Within r2SCAN-D4/SMD//B3LYP-D4, the rupture of the B–O linkage in [B(OH)F2-OSiH3]⁻, a molecular cluster model of borosilicate glass, on reaction with HF2⁻ under aqueous conditions (3 further explicit waters, etchant at 1 mol/L, an alternative to the lowest path found, dissociative path) (remark: this method missed its lab check; continuum solvation is poor at so high a charge) is found to have a Gibbs energy barrier at 25 °C (largest rise from the reactants or any minimum reached first) of 83.7 kJ/mol.
Within PBE0-D3(BJ)/SMD//B3LYP-D4, the aqueous oxidation of the Si-H bond of Si(SiH3)(SnH3)(OH)-H (a cluster model of SiGeSn) by peracetic acid (3 further explicit waters, etchant at 1 mol/L, an alternative to the lowest path found, one-step oxidation) (remark: this method missed its lab check) is found to have a Gibbs energy barrier at 25 °C (largest rise from the reactants or any minimum reached first) of 96.5 kJ/mol.